{"formula": "Sb₂SeTe₂", "case": "ultrathin sheet, strained -0.5% along both in-plane axes", "xc": "HSE06@PBE", "remark": "doubtful: the step to a band edge, which was taken from another method's bands, may not hold here", "E_vac − E_VBM [eV]": 5.72}
{"formula": "SnSi₅C₆", "sg": "P3m1, #156", "xc": "MACE-MPA-0 (machine-learned potential)", "lowest ω_opt(Γ) (< 0 if imaginary) [cm-1]": 84.35}